Calculated properties

Task: estimate the DFT-HSE06 result for Si on C's site near the interface of nitrided SiO2 on the polar faces of 4H-SiC (5.8 Å into the 4H-SiC from interface 2, the C face, (000-1), of 4H-SiC against nitrided SiO2, at a site bonded to 4 Si) (remark: one site in one model; this method missed its lab check).
Answer: isotropic HFCC (29Si) of the atom with the largest spin population, charge state +1 -1.6 MHz